DFT results

When Ta at the coincidence interface of Ru(0001) with N-terminated TiN(111) (substituting for Ru 0.8 Å from the interface plane, one solute atom per 1.01 nm², matched at 16:13 surface cells, rotated by 13.9°, TiN strained by 0.3% and 0.3%) is calculated with r2SCAN meta-GGA (remark: not checked against measurements; an idealized interface, with no sites tried inside the TiN), the segregation energy from a substitutional site in bulk Ru (negative if bound) is -1.79 eV.